First-principles data

compound & symmetry & case & observed & theory & computed VBM–CBM gap [eV] \\
\hline
IrSbTe & Pca2_1, #29 & start: r²SCAN & - & GW (G₀W₀@r2SCAN) & 0.91 \\
MgSiSe3 & P42/mnm & - & - & HSE06 hybrid DFT & 3.12 \\
Rh2CdGe & I4/mmm & - & - & r2SCAN meta-GGA & 0.00 \\
Ca6Sn5Si7O30 & P-1, #2 & - & - & r2SCANh & 5.21 \\
LaF2 & Fm-3m & - & - & DFT (PBE) & 0.00 \\
BaBe2Si2O7 & Fmm2, #42 & - & - & r2SCAN meta-GGA & 6.33 \\
Cs3NiSiO5 & P21 & - & - & r2SCAN+U & 0.80 \\
AgBiS2 (silver bismuth sulfide) & R-3m, #166 & - & AgBiS2 (cubic distorted rocksalt, Fm-3m): optical gap = 0.9 eV (bulk) & HSE06 hybrid DFT & 1.08 \\
K2Ba(O2)2 & Ibam, #72 & - & - & DD-r2SCANH with spin-orbit coupling & 6.88 \\
La2FeRhO6 (lanthanum iron rhodium oxide) & R-3, #148 & - & - & r2SCAN+U & 1.54 \\
NaLiTe (sodium lithium telluride) & P-62m, #189 & - & - & DFT (PBE) & 2.16 \\
ordered TlBr0.25Cl0.75 & Pmmm, #47 & - & - & HSE06 hybrid DFT & 2.47 \\